CuNi$_{8}$Sc$_{3}$ (R3m, #160)
functional: r2SCAN meta-GGA
L* value: 82
colour parameter a*: 2
CIELAB b*: 5
CIE 1976 a,b chroma: 6

Au$_{4}$CuPd$_{7}$ (P$\bar{1}$, #2)
functional: r2SCAN meta-GGA
DOS at E$_{F}$: 0.84 per eV per atom